## cubic BAs [F-43m], Au substituting for B, 1 in 27
DFT-r2SCAN results
remark: doubtful
net spin moment of the cell: 0.296 μB
largest spin moment on one atom: 0.032 μB

## MgZnS2 [P-4m2], Ga substituting for Zn, 1 in 8
r2SCAN+D3(BJ) results
net spin moment of the cell: 0.958 μB
largest spin moment on one atom: 0.263 μB

## hexagonal ZnTe [P63mc], niobium-on-zinc substitution, 1-in-18 replacement
M08-SO results
net spin moment of the cell: 3 μB
largest spin moment on one atom: 1.950 μB

## 2H-WS2 [P63/mmc], Pb substituting for W, 1 in 8
DFT (LDA) results
remark: doubtful: the moment doesn't fit the electron count, so bands are partly filled on this k-mesh
net spin moment of the cell: 0.551 μB
largest spin moment on one atom: 0.113 μB

## Au1 Cu1 Ga2 O4 [P-6m2], nickel-on-copper substitution, 1-in-4 replacement
DFT-r2SCAN results
net spin moment of the cell: 1 μB
largest spin moment on one atom: 0.703 μB

## Al4 Ga3 In1 P8 [R3m], neutral vacant phosphorus site (site 8 of 8), 48-atom simulation cell
DFT-r2SCAN results
remark: doubtful
net spin moment of the cell: 1 μB

## Ag2 Cl4 Zn1 [I-4], neutral silver antisite on the zinc site, 35-atom simulation cell
DFT-r2SCAN results
net spin moment of the cell: 1 μB
largest spin moment on one atom: 0.186 μB

## Mg1 N1 Ni1 Rh2 [P4/mmm], manganese-on-nickel substitution, 1-in-6 replacement
DFT-HSE06 results
net spin moment of the cell: 2.072 μB
largest spin moment on one atom: 3.355 μB

## thortveitite-type Sc2Si2O7, copper-on-silicon substitution, 16.7% Cu doping
DFT-r2SCAN results
net spin moment of the cell: 2.999 μB
largest spin moment on one atom: 1.102 μB

## Cl6 K2 Mn1 Na1 [I4/m], strontium-on-potassium substitution, 1-in-6 replacement
r2SCAN+rVV10 results
net spin moment of the cell: 13 μB
largest spin moment on one atom: 4.282 μB

## Cu2 O8 Sr5 [I4/mmm], neutral vacant strontium site (site 1 of 2), 45-atom simulation cell
vdW-DF-cx results
remark: doubtful: the moment doesn't fit the electron count, so bands are partly filled on this k-mesh
net spin moment of the cell: 1.713 μB
largest spin moment on one atom: 0.081 μB

## Hf1 O6 Sr2 Ti1 [C2/m], neutral hafnium antisite on the strontium site, 30-atom simulation cell
DFT-PBEsol results
net spin moment of the cell: 2 μB
largest spin moment on one atom: 0.502 μB

## Mn1 O2 Rb1 [P-1], nitrogen-on-oxygen substitution (site 4 of 6), 1-in-12 replacement
HLE16 results
remark: not the ground state; doubtful
net spin moment of the cell: 23 μB
largest spin moment on one atom: 4.083 μB

## ordered CdSe0.125Te0.875 [P3m1], bismuth-on-tellurium substitution (site 1 of 7), 1-in-21 replacement
r2SCAN+D4 results
remark: doubtful: the moment doesn't fit the electron count, so bands are partly filled on this k-mesh
net spin moment of the cell: 0.556 μB
largest spin moment on one atom: 0.147 μB

## NiCu3O6 [Cmmm], N substituting for O (4-fold site), 1 in 18
HSE12s results
net spin moment of the cell: 10 μB
largest spin moment on one atom: 1.447 μB

## As1 Cs2 Sb1 Sr2 [P4mm], neutral vacant cesium site (14-fold site), 24-atom simulation cell
TASK results
net spin moment of the cell: 0.945 μB
largest spin moment on one atom: 0.065 μB